DFT results

Formula, Symmetry, Case, Functional, Largest on-site spin moment [Bohr magnetons]
SrNi2ZnF8, Cmmm, "(100) surface, 10.2 Å film", r2SCAN+rVV10, 1.758
BaGd₂PdO₅(101), "P4/mbm, #127", 4.4 Å thick, r2SCAN meta-GGA, 6.907